Calculations on a substitutional zirconium atom in diamond (C) (charge-neutral) with HSE06 (remark: from a small supercell, whose images affect the defect strongly) yield an on-site IFC of Zr (softest axis) of 25.7 eV/Å², an on-site force constant of Zr along the intermediate principal axis of 65.8 eV/Å² and an on-site force constant of Zr along the stiffest direction of 65.8 eV/Å².
With HSE06, we obtain for zirconium incorporated on the hafnium sublattice in monoclinic HfO<sub>2</sub> (charge-neutral) an on-site IFC of Zr (softest axis) of 23.2 eV/Å², an on-site force constant of Zr along the intermediate principal axis of 24.9 eV/Å² and an on-site force constant of Zr along the stiffest direction of 25.3 eV/Å².